Simulation summary

formula, system, method, remark, (+4/+3) charge transition level above the VBM of amorphous In₂O₃ [eV]
V_O + S near the interface of a-HfO₂ on a-In₂O₃, "within non-crystalline HfO₂, 2.0 Å from interface no. 1", HSE06, one site in one model; one charge is only metastable; this method missed its lab check, 2.84